At the r2SCAN+rVV10 level, RbPbBr₃ in Cmcm, No. 63 shows an energy of formation of -1.4 eV/atom.
According to r²SCAN, La₅RuSn₃ in P6₃/mcm, No. 193 has an energy of formation of -0.7 eV/atom.
According to r²SCAN, NiRhPt in Cm, No. 8 has an energy of formation of -0.1 eV/atom.
According to r2SCAN+rVV10, CeCBr in C2/m, No. 12 has an energy of formation of -1.3 eV/atom.
According to r²SCAN, NbMnNi4 in C2/m has an energy of formation of -0.2 eV/atom.
At the r²SCAN level, LaHfCuAs₃ in P2₁/m, No. 11 shows an energy of formation of -1.0 eV/atom.
According to r²SCAN, Y2ScZn3 in P-3m1 has an energy of formation of -0.4 eV/atom.
According to r²SCAN, Gd₃Co₄Ge₁₃ in Pm3̄n, No. 223 has an energy of formation of -0.3 eV/atom.